crystal; space group; system; theory; remark; result
CaCuSi3; I4mm; lattice fixed to that of CaPtSi3; DFT (r2SCAN); -; electrical resistivity at 300 K 17.3 μΩ cm
F6LuRh; R-3; -; DFT (r2SCAN); without LO-TO splitting; highest phonon wavenumber at q = 0 (without LO–TO splitting) 615 cm⁻¹
BNiW; Cmcm; -; BEEF-vdW; -; DOS within ~0.2 eV of EF 0.500 states/eV per atom
AlGa3In3Sb7; R3m; -; HSE12; -; calculated Eg 0.57 eV
Al2N4SnZn; I-4; -; DFT-PBEsol; -; bulk elastic modulus 175 GPa
AlAuMg; Cmcm; -; DFT (LDA); doubtful: it includes the strain energy of another functional's geometry; enthalpy of formation -0.48 eV atom⁻¹
As7Ge4N; R3; lattice fixed to that of Si4As7N; hybrid DFT (HSE06); -; calculated Eg 0.00 eV
Al2AsGa2P2Sb; Pmm2; -; PBEsol+D3(BJ)-ATM+SOC; -; enthalpy of formation -0.28 eV atom⁻¹